Task: estimate the PBEsol ΔSCF on r2SCAN+rVV10 geometries result for a C atom (in C6H18N3Ti; bonded to 3 H and N; one of 6 alike) of the adsorbed product of the step O-H* + Ti(NMe2)4 → O-Ti(NMe2)3* + HNMe2 on hydroxylated hexagonal La₂O₃(0001) (10.0 OH/nm²) (θ = 0.83 nm⁻²) (remark: its lab check passed, but had no case like this; one of several forms of this termination; the surface is metastable, as it has a lower form; the product may have lower forms; a little less sure, as it converged slowly).
Answer: binding energy E_b of the carbon 1s level with respect to the vacuum level of the surface without adsorbates (calibrated to one measured line) 289.22 eV

Q: What does HSE06 ΔSCF on r2SCAN+rVV10 geometries give for a C atom (in C2H3O2; bonded to 3 H and C) of the adsorbed product of the step OH* + AcOH → OAc* + H2O on hydroxylated rutile SnO2(110), with 4.7 terminal OH and 4.7 bridging OH per nm² (coverage 0.78 per nm²) (remark: its lab check passed, but had no case like this; the product may have lower forms)?
A: The binding energy E_b of the carbon 1s level with respect to the vacuum level of the surface without adsorbates (calibrated to one measured line) is 290.31 eV.

Q: What does r2SCAN ΔSCF on r2SCAN+rVV10 geometries give for a C atom (bonded to 3 H and S) of intact adsorbed MeSH on clean Ge(100)-p(2×2) with buckled dimers (θ = 0.78 nm⁻²) (remark: its lab check passed, but had no case like this; less sure, as electrons probably drifted into a level that the hole pulls down)?
A: The binding energy E_b of the carbon 1s level with respect to the vacuum level of the surface without adsorbates (calibrated to one measured line) is 290.53 eV.

Task: estimate the r2SCAN ΔSCF on r2SCAN+rVV10 geometries result for a C atom (in a molecule with no bond to the surface; bonded to 2 H, O and C; one of 4 alike) of intact adsorbed Si(OEt)4 on TMS-functionalized α-cristobalite SiO₂(101) with 2.4 O-TMS and 2.4 OH per nm² (θ = 0.61 nm⁻²) (remark: its lab check passed, but had no case like this; one of several forms of this termination).
Answer: binding energy E_b of the carbon 1s level with respect to the vacuum level of the surface without adsorbates (calibrated to one measured line) 291.36 eV

Q: What does PBEsol ΔSCF on r2SCAN+rVV10 geometries give for a C atom (in C10H9Co2O4; bonded to O and Co; one of 2 alike) of reacted dicobalt hexacarbonyl tert-butylacetylene (split into C10H9Co2O4 (on Ir), 2 × CO (on Ir) and H (on Ir)) on bare Ir(111) slab (θ = 0.63 nm⁻²) (remark: its lab check passed, but had no case like this; other products may be lower)?
A: The C 1s core-level binding energy (CLBE, Fermi-level reference, aligned to one measured peak) is 285.80 eV.

Q: What does HSE06 ΔSCF on r2SCAN+rVV10 geometries give for a C atom (in a molecule with no bond to the surface; bonded to H, C and N; one of 2 alike) of intact adsorbed 1,3-dimethylimidazol-2-ylidene on Si(100)-(2×1) with every dimer capped by one OH and one H, the OH groups aligned on one side of the row (θ = 0.85 nm⁻²) (remark: the surface is metastable, as it has a lower form; at best metastable, as a reacted form is lower)?
A: The binding energy E_b of the carbon 1s level with respect to the vacuum level of the surface without adsorbates (calibrated to one measured line) is 291.29 eV.

Q: What does HSE06 ΔSCF on r2SCAN+rVV10 geometries give for a C atom (in C6H15O3Si; bonded to 2 H, O and C; one of 3 alike) of reacted Si(OEt)4 (split into C6H15O3Si (on Hf and O) and C2H5O (on Hf)) on fluorinated monoclinic HfO2(001), with 7.6 bridging F per nm² (coverage 0.95 per nm²) (remark: its lab check passed, but had no case like this; one of several forms of this termination; the surface is metastable, as it has a lower form; other products may be lower)?
A: The binding energy E_b of the carbon 1s level with respect to the vacuum level of the surface without adsorbates (calibrated to one measured line) is 292.25 eV.

Task: estimate the HSE06 ΔSCF on r2SCAN+rVV10 geometries result for a C atom (bonded to 3 H and In; C-In 2.18 Å) of intact adsorbed (3-dimethylaminopropyl)dimethylindium on amorphous InGaZnO₄ with a surface OH density of 6.9 nm⁻² (θ = 0.86 nm⁻²) (remark: its lab check passed, but had no case like this; one small patch, and a learned potential made the glass; the surface is metastable, as it has a lower form; partly dissociated, with a bond stretched by over 18%; a bond of the surface opens).
Answer: binding energy E_b of the carbon 1s level with respect to the vacuum level of the surface without adsorbates (calibrated to one measured line) 288.20 eV

Q: What does RPBE ΔSCF on r2SCAN+rVV10 geometries give for a C atom (bonded to H, O and 2 C; one of 4 alike) of intact adsorbed Ti(OiPr)4 on bare Ru(0001) slab (θ = 0.63 nm⁻²) (remark: its lab check passed, but had no case like this)?
A: The C 1s core-level binding energy (CLBE, Fermi-level reference, aligned to one measured peak) is 286.10 eV.

Q: What does r2SCAN ΔSCF on r2SCAN+rVV10 geometries give for a C atom (bonded to O and 2 C, and to Cu of the surface; C-O 1.32 Å, C-C 1.39 to 1.52 Å, C-surface Cu 2.28 Å) of intact adsorbed hexafluoroacetylacetone (enol) on bare Cu(100) (coverage 0.99 per nm²) (remark: its lab check passed, but had no case like this)?
A: The C 1s core-level binding energy (CLBE, Fermi-level reference, aligned to one measured peak) is 285.73 eV.

Q: What does r2SCAN ΔSCF on r2SCAN+rVV10 geometries give for a C atom (bonded to H, O and 2 C; one of 4 alike) of intact adsorbed Ti(OiPr)4 on pristine MgO (100) facet (θ = 0.57 nm⁻²) (remark: its lab check passed, but had no case like this)?
A: The binding energy E_b of the carbon 1s level with respect to the vacuum level of the surface without adsorbates (calibrated to one measured line) is 290.79 eV.

Task: estimate the PBEsol ΔSCF on r2SCAN+rVV10 geometries result for a C atom (in C6H14NSi; bonded to 2 H and C, and to Si of the surface; C-C 1.54 Å, C-surface Si 1.89 Å) of reacted SiH3(NiPr2) (split into C6H14NSi (on N and Si), H (on Si) and 2 × H (on N)) on clean β-Si₃N₄(0001) surface (θ = 0.67 nm⁻²) (remark: its lab check passed, but had no case like this; the surface is metastable, as it has a lower form; other products may be lower).
Answer: binding energy E_b of the carbon 1s level with respect to the vacuum level of the surface without adsorbates (calibrated to one measured line) 289.44 eV